DFT results

wurtzite AlN with Y on 50% of the cation sites, stress-free, one quasi-random Al24Y24N48 cell by PBEsol -> clamped static relative permittivity perpendicular to the c axis 12.00, static relative permittivity εr along c at constant strain 17.28
w-AlN:Lu with Lu at 50% of cation sites, fully relaxed Al24Lu24N48 supercell, one special quasi-random structure by r2SCAN -> clamped static relative permittivity perpendicular to the c axis 10.32, static relative permittivity εr along c at constant strain 13.89
wurtzite Al0.75Sc0.25N in which Si replaces 8.33% of the cations and C replaces 8.33% of the anions, fully relaxed Al32Sc12Si4C4N44 supercell, one special quasi-random structure by r2SCAN+rVV10 -> clamped static relative permittivity perpendicular to the c axis 9.46, static relative permittivity εr along c at constant strain 12.90
wurtzite AlN in which Si replaces 4.17% of the cations and C replaces 4.17% of the anions, fully relaxed Al46Si2C2N46 supercell, one special quasi-random structure by LDA -> clamped static relative permittivity perpendicular to the c axis 8.24, static relative permittivity εr along c at constant strain 9.79
wurtzite GaN alloyed with Ca and Ta at 8.33% and 4.17% of the cation sites, respectively, fully relaxed Ga42Ca4Ta2N48 supercell, one special quasi-random structure by PBEsol (remark: not checked against measurements) -> clamped static relative permittivity perpendicular to the c axis 10.84, static relative permittivity εr along c at constant strain 12.08
wurtzite AlN alloyed with Ca and Si at 12.5% and 12.5% of the cation sites, respectively, fully relaxed Al36Ca6Si6N48 supercell, one special quasi-random structure by r2SCAN+rVV10 -> clamped static relative permittivity perpendicular to the c axis 8.81, static relative permittivity εr along c at constant strain 9.89
wurtzite AlN with B on 8.33% of the cation sites, with the dopants filling adjacent basal planes in turn, stress-free, Al44B4N48 cell by HSE06 -> clamped static relative permittivity perpendicular to the c axis 8.26, static relative permittivity εr along c at constant strain 9.36
w-AlN:Lu with Lu at 8.33% of cation sites, fully relaxed Al44Lu4N48 supercell, one special quasi-random structure by LDA -> clamped static relative permittivity perpendicular to the c axis 8.50, static relative permittivity εr along c at constant strain 10.33
w-Al0.67Sc0.33N:B with B at 16.7% of cation sites, (0001) film, biaxial strain ε = 0%, one quasi-random cation arrangement in an Al24Sc16B8N48 cell by PBEsol (remark: not checked against measurements) -> clamped static relative permittivity perpendicular to the c axis 11.74, static relative permittivity εr along c at constant strain 18.04
w-Al0.75Sc0.25N:B with B at 8.33% of cation sites, (0001) film, biaxial strain ε = +2%, one quasi-random cation arrangement in an Al32Sc12B4N48 cell by r2SCAN (remark: not checked against measurements) -> clamped static relative permittivity perpendicular to the c axis 9.95, static relative permittivity εr along c at constant strain 13.39
w-AlN:Cr with Cr at 8.33% of cation sites, fully relaxed Al44Cr4N48 supercell, one special quasi-random structure by r2SCAN (remark: the cell is held, and may deform if free) -> clamped static relative permittivity perpendicular to the c axis 8.91, static relative permittivity εr along c at constant strain 10.18
wurtzite AlN doped with Y (8.33% of all cation sites), with the dopants filling adjacent c-planes in sequence, fully relaxed Al44Y4N48 supercell by r2SCAN -> clamped static relative permittivity perpendicular to the c axis 8.60, static relative permittivity εr along c at constant strain 9.81
wurtzite AlN alloyed with Ca and Ti at 16.7% and 16.7% of the cation sites, respectively, (0001) film, biaxial strain ε = 0%, one quasi-random cation arrangement in an Al32Ca8Ti8N48 cell by r2SCAN+rVV10 (remark: not checked against measurements) -> clamped static relative permittivity perpendicular to the c axis 10.16, static relative permittivity εr along c at constant strain 12.68
w-GaN:Sc with Sc at 16.7% of cation sites, (0001) film, biaxial strain ε = +3%, one quasi-random cation arrangement in a Ga40Sc8N48 cell by PBEsol (remark: not checked against measurements) -> clamped static relative permittivity perpendicular to the c axis 11.64, static relative permittivity εr along c at constant strain 13.76
w-Al0.83Sc0.17N:Gd with Gd at 2.08% of cation sites, fully relaxed Al39Sc8GdN48 supercell, one special quasi-random structure by LDA -> clamped static relative permittivity perpendicular to the c axis 9.17, static relative permittivity εr along c at constant strain 11.53
wurtzite AlN alloyed with Be and Hf at 16.7% and 16.7% of the cation sites, respectively, fully relaxed Al32Be8Hf8N48 supercell, one special quasi-random structure by HSE06 -> clamped static relative permittivity perpendicular to the c axis 10.18, static relative permittivity εr along c at constant strain 14.44
wurtzite Al0.75Sc0.25N with Mg on 4.17% of the cation sites and O on 4.17% of the anion sites, stress-free, one quasi-random Al34Sc12Mg2N46O2 cell by PBEsol -> clamped static relative permittivity perpendicular to the c axis 9.56, static relative permittivity εr along c at constant strain 13.00
wurtzite GaN alloyed with Zn and Zr at 12.5% and 12.5% of the cation sites, respectively, fully relaxed Ga36Zn6Zr6N48 supercell, one special quasi-random structure by r2SCAN (remark: not checked against measurements) -> clamped static relative permittivity perpendicular to the c axis 10.93, static relative permittivity εr along c at constant strain 14.50
wurtzite AlN, (0001) film at +3% biaxial strain by r2SCAN+rVV10 (remark: not checked against measurements) -> clamped static relative permittivity perpendicular to the c axis 8.32, static relative permittivity εr along c at constant strain 9.77
w-ZnO:Mg with Mg at 50% of cation sites, (0001) film, biaxial strain ε = 0%, one quasi-random cation arrangement in a Zn24Mg24O48 cell by r2SCAN+rVV10 (remark: not checked against measurements) -> clamped static relative permittivity perpendicular to the c axis 6.69, static relative permittivity εr along c at constant strain 7.76
Al0.75Sc0.25N:P (wurtzite, 2.08% of anion sites substituted), fully relaxed Al36Sc12PN47 supercell, one special quasi-random structure by PBEsol -> clamped static relative permittivity perpendicular to the c axis 9.81, static relative permittivity εr along c at constant strain 13.32
w-AlN:Nd with Nd at 16.7% of cation sites, fully relaxed Al40Nd8N48 supercell, one special quasi-random structure by LDA -> clamped static relative permittivity perpendicular to the c axis 10.51, static relative permittivity εr along c at constant strain 12.45
wurtzite Al0.75Sc0.25N with La on 8.33% of the cation sites, (0001) film at -2% biaxial strain, one quasi-random Al32Sc12La4N48 cell by PBEsol (remark: not checked against measurements) -> clamped static relative permittivity perpendicular to the c axis 11.35, static relative permittivity εr along c at constant strain 14.75
w-Al0.67Sc0.33N:Lu with Lu at 4.17% of cation sites, fully relaxed Al30Sc16Lu2N48 supercell, one special quasi-random structure by PBEsol -> clamped static relative permittivity perpendicular to the c axis 10.17, static relative permittivity εr along c at constant strain 14.49
wurtzite Al0.83Sc0.17N with Y on 4.17% of the cation sites, stress-free, one quasi-random Al38Sc8Y2N48 cell by LDA -> clamped static relative permittivity perpendicular to the c axis 9.32, static relative permittivity εr along c at constant strain 11.78
wurtzite AlN with La on 25% of the cation sites, with the dopants filling adjacent basal planes in turn, stress-free, Al36La12N48 cell by HSE06 (remark: the cell is held, and may deform if free) -> clamped static relative permittivity perpendicular to the c axis 13.41, static relative permittivity εr along c at constant strain 13.20
w-AlN:Lu with Lu at 33.3% of cation sites, fully relaxed Al32Lu16N48 supercell, one special quasi-random structure by LDA -> clamped static relative permittivity perpendicular to the c axis 9.63, static relative permittivity εr along c at constant strain 12.62
wurtzite GaN alloyed with Li and Hf at 4.17% and 8.33% of the cation sites, respectively, fully relaxed Ga42Hf4Li2N48 supercell, one special quasi-random structure by r2SCAN+rVV10 (remark: not checked against measurements) -> clamped static relative permittivity perpendicular to the c axis 9.97, static relative permittivity εr along c at constant strain 11.39
wurtzite AlN alloyed with Mg and Zr at 16.7% and 16.7% of the cation sites, respectively, (0001) film, biaxial strain ε = -3%, one quasi-random cation arrangement in an Al32Mg8Zr8N48 cell by r2SCAN (remark: not checked against measurements) -> clamped static relative permittivity perpendicular to the c axis 9.33, static relative permittivity εr along c at constant strain 11.59
wurtzite GaN alloyed with Zn and Zr at 4.17% and 4.17% of the cation sites, respectively, fully relaxed Ga44Zn2Zr2N48 supercell, one special quasi-random structure by PBEsol (remark: not checked against measurements) -> clamped static relative permittivity perpendicular to the c axis 10.53, static relative permittivity εr along c at constant strain 11.92
w-AlN:La with La at 33.3% of cation sites, (0001) film, biaxial strain ε = -2%, one quasi-random cation arrangement in an Al32La16N48 cell by r2SCAN+rVV10 (remark: not checked against measurements) -> clamped static relative permittivity perpendicular to the c axis 15.66, static relative permittivity εr along c at constant strain 17.64
wurtzite ZnO with Be on 8.33% of the cation sites, (0001) film at 0% biaxial strain, one quasi-random Zn44Be4O48 cell by r2SCAN+rVV10 (remark: not checked against measurements) -> clamped static relative permittivity perpendicular to the c axis 8.62, static relative permittivity εr along c at constant strain 9.44